manganese solute at the Σ11[1-10](332) symmetrical tilt grain boundary in face-centered cubic copper, Γ = 1/1.20 atoms/nm²; r²SCAN (remark: this method missed its lab check); segregation energy from a substitutional site in bulk Cu (negative if bound) (most stable site) -0.25 eV